Computed values

Compound; Space group; Case; Functional; Result
Cs2NaScCl6 double perovskite; Fm-3m; +2% biaxial strain in the (001) plane, other dimensions held; DFT (r2SCAN); "energy relative to the unstrained cell 3.756 meV/atom; mean in-plane stress, positive in tension 0.968 GPa"
TiZn7; Fm-3m; -; hybrid DFT (HSE06); volume 15.2 Å³/atom